Sb2OSe2 in C2/m by r²SCAN+rVV10 → elastic constant (C11) 49.0 GPa, elastic constant (C12) 8.3 GPa, elastic constant (C13) 9.0 GPa, elastic constant (C22) 113 GPa, elastic constant (C23) 23.8 GPa, elastic constant (C33) 54.9 GPa